r2SCAN+rVV10 gives Sn3SbTe2 (Pnma) a mass density of 6.69 g/cm3, an energy relative to competing phases of 21 meV per atom, an atomisation energy per atom of 3.21 eV/atom and a D(EF) of 0.37 per eV per atom.
r²SCAN gives Fe2ReAl (Fm-3m) a mass density of 10.56 g/cm3, an energy relative to competing phases of 124 meV per atom, an atomisation energy per atom of 5.17 eV/atom and a D(EF) of 0.69 per eV per atom.
r²SCAN predicts that Co2TiSi (Fm-3m) has a mass density of 6.90 g/cm3, an energy relative to competing phases of -98 meV per atom, an atomisation energy per atom of 5.39 eV/atom and a D(EF) of 0.20 per eV per atom.
r2SCAN+rVV10 gives BeGeAsP (Cc) a mass density of 4.22 g/cm3, an energy relative to competing phases of 3 meV per atom and an atomisation energy per atom of 3.93 eV/atom.
r2SCAN+rVV10 gives NaHoCl4 (P-1) a mass density of 3.79 g/cm3 and an energy relative to competing phases of -5 meV per atom.
r²SCAN gives GaAl2N3 (Cmc21) a mass density of 4.28 g/cm3, an energy relative to competing phases of 2 meV per atom and an atomisation energy per atom of 5.37 eV/atom.
r²SCAN gives SrCuTeF (P21/m) (non-spin-polarized) a mass density of 5.97 g/cm3 and an atomisation energy per atom of 4.33 eV/atom.
r²SCAN gives DyFe4Al8 (I4/mmm) a mass density of 5.29 g/cm3, an energy relative to competing phases of -28 meV per atom and a D(EF) of 0.47 per eV per atom.
r²SCAN gives MnCuGa (P63/mmc) a mass density of 7.57 g/cm3, an energy relative to competing phases of -2 meV per atom, an atomisation energy per atom of 3.51 eV/atom and a D(EF) of 0.28 per eV per atom.
r²SCAN gives ScTe (Fm-3m) a mass density of 5.61 g/cm3, an energy relative to competing phases of 77 meV per atom and a D(EF) of 0.74 per eV per atom. Experimentally, ScTe (hexagonal, P63/mmc) has a density of 5.65 g/cm³ (298 K).
r²SCAN gives Al4TiO8 (C2/m) a mass density of 3.57 g/cm3, an energy relative to competing phases of 21 meV per atom and an atomisation energy per atom of 6.50 eV/atom.
r²SCAN gives Sr2ZnReO6 (I4/m) a mass density of 7.00 g/cm3, an energy relative to competing phases of 17 meV per atom, an atomisation energy per atom of 5.34 eV/atom and a D(EF) of 0.21 per eV per atom.